Simulation summary

Crystal & Symmetry & Case & Method & Result \\
\hline
orthorhombic perovskite calcium zirconate & - & - & r²SCAN's bands fitted to HSE06's (with spin-orbit coupling) & HSE06 band gap of the underlying bands, including spin–orbit coupling 5.63 eV \\
CrNbO4 & C2/m & - & r²SCAN+U & maximum local magnetic moment 2.40 Bohr magnetons; saturation magnetization 0.00 T; ferromagnetic stabilization energy relative to the lowest competing magnetic order -2 meV per magnetic atom \\
orthorhombic CaTh3P4 & Cmmm & - & DFT (r2SCAN) & twice the first moment of the Eliashberg function α²F(ω) in r2SCAN 129 meV²; logarithmic average phonon frequency ω_log in r2SCAN 17.6 meV; thermodynamic critical magnetic field at 0 K 0 mT \\
cubic zirconium monoarsenide & Fm-3m & - & DFT (r2SCAN) & ratio of the second-largest to the largest principal plasma energy 1; flat-surface solar absorptance 44 %; luminous transmittance in daylight (200 nm film) 0.00 %; plasmonic quality factor −ε_1/ε_2 at 555 nm 0.00; reflectivity R(λ = 555 nm) 39 %; reflectance contrast between polarisations at 555 nm 0 points \\
Ce3GeTe2 & C2/m & (131) surface & DFT (r2SCAN) & specific surface energy 0.56 J m⁻² \\
monoclinic SnW2O8 & P2/c & - & DFT (r2SCAN) & B_0 118 GPa \\
CsH2PO2 & Pnma & - & DFT (r2SCAN) & formation energy from the elements -1.44 eV/atom \\
tetragonal Ta4Nb4Re & I4/mmm & - & DFT (r2SCAN) & mean atomic volume 17.5 Å³ per atom \\